Simulation summary

r2SCAN+rVV10 gives ordered InTe0.75Se0.25 in No. 13 a formation energy from the elements of -0.4 eV atom⁻¹.